According to DD-PBE0, interstitial hydrogen in low-density amorphous InGaZnO₄ (5.24 g/cm³) (168-atom sample no. 7) (remark: a learned potential made the glass; the activation energy is too high, to judge by measurements) has a migration energy for long-range transport measured from the global-minimum site, charge state +1 of 1.51 eV.